DFT results

Q: What does DFT (PBEsol) give for Ni2Cu4SnSb7 [Pm]?
A: The crystallographic density D_x is 8.036 g/cm^3, the average nearest-neighbor distance is 2.591 Å, the lattice parameter a is 7.273 Å, the unit-cell edge length b is 4.195 Å, the lattice constant c is 9.422 Å and the lattice angle β of the conventional cell is 105.2 deg.

Q: What does DFT-LDA give for Ir incorporated on the Ga sublattice (Ir_Ga) in MAX-phase GaV2C (1/8 substitution)?
A: The DOS near E_F (about ±0.4 eV) is 0.572 states/eV per atom.

Q: What does r2SCAN meta-GGA give for tetragonal Al4Nb2La [I4/mmm]?
A: The lattice parameter a is 7.049 Å and the lattice constant c is 5.467 Å.

Q: What does r2SCAN+SOC give for a (11-20) slab of trigonal Zn3HgS3Te [P3m1] (6.0 Å thick layer) (remark: doubtful: it includes the strain energy of another functional's geometry)?
A: The surface formation energy is 0.28 J/m².

Task: estimate the DFT (PBEsol) result for triclinic Pt7Cr [P-1].
Answer: lattice parameter a 3.869 Å, unit-cell edge length b 4.763 Å, lattice constant c 7.283 Å, crystallographic density D_x 20.06 g/cm^3, average nearest-neighbor distance 2.703 Å and average nearest-neighbor distance around Cr (CN = 12) 2.720 Å

Task: estimate the WC result for a (010) slab of monoclinic Cu3Co [C2/m] (3.7 Å thick layer).
Answer: work function 4.22 eV

Q: What does DFT (PBEsol) give for Sc8As3Se4 [C2/m]?
A: The DOS near E_F (about ±0.4 eV) is 0.462 states/eV per atom, the G_H is 52.51 GPa, the Young's modulus (Voigt–Reuss–Hill average) is 130.6 GPa and the polycrystalline Poisson's ratio ν (Hill average) is 0.243.

Q: What does r2SCAN+D3(BJ) give for C incorporated on the Se sublattice (C_Se) in rhombohedral Sb2Se2Te [R-3m] (1/14 substitution)?
A: The calculated largest energy gap near the Fermi level is 0.625 eV and the calculated HOMO-LUMO gap is 0.000 eV.

Q: What does DFT (PBEsol) give for Ge substituting for Ga in Y3GaS6 [Cmc21] (1 in 4)?
A: The total spin moment m_s of the cell is 0.998 μ_B and the maximum atom-resolved spin moment is 0.161 μ_B.

Q: What does r2SCAN meta-GGA give for a (10-11) slab of rhombohedral PdPt2Si4 [R-3m] (9.9 Å thick layer)?
A: The surface formation energy is 1.09 J/m².

Q: What does MGGAC give for Al incorporated on the Zn sublattice (Al_Zn) (12-fold site) in cubic Zn3Zr3N [Fd-3m] (1/12 substitution)?
A: The DOS near E_F (about ±0.4 eV) is 0.588 states/eV per atom.

Q: What does PET-OMat-S (machine-learned potential) give for Sn incorporated on the Ga sublattice (Sn_Ga) (site 1 of 2) in tetragonal Al4Ga3As7 [I-4m2] (1/6 substitution)?
A: The substitution energy E_sub is 1.04 eV.

Task: estimate the r2SCAN meta-GGA result for a neutral Ni vacancy (4-fold site) in CoNi5S8 [I-4m2] (28-atom cell, from the pure elements).
Answer: energy of formation 1.63 eV

Q: What does r2SCAN meta-GGA give for monoclinic Sn3GeSi10 [Cm]?
A: The DOS near E_F (about ±0.4 eV) is 0.077 states/eV per atom.

Task: estimate the DFT (PBEsol) result for Ga incorporated on the Ge sublattice (Ga_Ge) in monoclinic Na2GeS3 [P2_1/c] (25% Ga-doped) (remark: doubtful: the moment doesn't fit the electron count, so bands are partly filled on this k-mesh).
Answer: total spin moment m_s of the cell 0.841 μ_B and maximum atom-resolved spin moment 0.208 μ_B

Q: What does OFR2 give for the (10-10) surface of La3Pt2NiIn3 [P-62m] (19.7 Å film) (remark: doubtful: it includes the strain energy of another functional's geometry)?
A: The surface formation energy is 1.21 J/m².

Task: estimate the DFT-LDA result for Sc incorporated on the W sublattice (Sc_W) in tetragonal calcium tungstate (1/8 substitution) (remark: doubtful: it includes the strain energy of another functional's geometry).
Answer: substitution energy E_sub 5.16 eV

Task: estimate the DFT (PBEsol) result for neutral Xe in an interstitial position (Xe_i) in hexagonal ditungsten nitride (W2N) [P6_3/mmc] (24-atom supercell).
Answer: DOS near E_F (about ±0.4 eV) 0.394 states/eV per atom

Task: estimate the r2SCAN+rVV10 result for Bi substituting for Hf in HfCl2Br2 [P2/c] (1 in 6).
Answer: total spin moment m_s of the cell 1 μ_B and maximum atom-resolved spin moment 0.174 μ_B

Task: estimate the BEEF-vdW result for Fe incorporated on the Ti sublattice (Fe_Ti) (site 2 of 2) in triclinic Ti3Zr4N7 [P-1] (1/6 substitution).
Answer: DOS near E_F (about ±0.4 eV) 0.472 states/eV per atom, spin polarization around the Fermi energy 3.07 %, total spin moment m_s of the cell 0.298 μ_B and maximum atom-resolved spin moment 0.257 μ_B

Task: estimate the PET-OMat-S (machine-learned potential) result for the (11-20) surface of In3Ga2As4Sb [R3m] (6.4 Å film).
Answer: surface formation energy 0.41 J/m²

Task: estimate the sX-LDA result for a thin (100)-oriented layer of Ba2OHI (roughly 12 angstroms thick, using the ordered phase's crystallographic axes, outermost barium atoms replaced by lead).
Answer: calculated band gap 2.58 eV

Task: estimate the BEEF-vdW result for a neutral As vacancy (site 1 of 2) in In3As2Sb [P63mc] (36-atom cell, from the pure elements) (remark: doubtful: it includes the strain energy of another functional's geometry).
Answer: energy of formation 1.40 eV

Q: What does r2SCAN+D3(BJ) give for a free-standing 2D crystal of orthorhombic InAuTe2 [Pccm] (number of layers: 4)?
A: The electron affinity (EA) is 4.50 eV.

Task: estimate the r2SCAN+SOC result for tetragonal CuPt5Mg4 [P4/mmm] (remark: doubtful: it includes the strain energy of another functional's geometry).
Answer: formation energy per atom -0.72 eV atom⁻¹

Q: What does DFT (PBEsol) give for a neutral Pt antisite on the Ge site (Pt_Ge) in tetragonal Pt4CaGe2 [P4_2/mnm] (28-atom supercell)?
A: The DOS near E_F (about ±0.4 eV) is 0.438 states/eV per atom.

Q: What does SevenNet-l3i5 (machine-learned potential) give for triclinic ReMnCr2Sc4C2Si4 [P1]?
A: The atomic volume is 14.7 Å³/atom.

Task: estimate the DFT (PBEsol) result for Zr substituting for La (next to 4 Ag, 6 La and 4 Mg) in Mg2La3Ag [C2/m] (1 in 12).
Answer: DOS near E_F (about ±0.4 eV) 1.051 states/eV per atom

Task: estimate the r2SCAN meta-GGA result for the (11-20) surface of TaFeB4 [P6/mmm] (7.7 Å film) (remark: doubtful: the cells may be in different spin or electronic states, so their differences needn't come from the stated change).
Answer: surface formation energy 2.43 J/m²

Task: estimate the r2SCAN meta-GGA result for the (110) surface of TiAgCuAl [P4mm] (8.0 Å film).
Answer: calculated band gap 0.00 eV

Q: What does HSE06 hybrid DFT give for Co5Ga [C2/m]?
A: The formation energy per atom is -0.22 eV atom⁻¹.

Q: What does rVV10 give for a free-standing 2D crystal of triclinic Bi2ZnF12 [P-1] (1L nanosheet)?
A: The ionisation energy is 10.57 eV.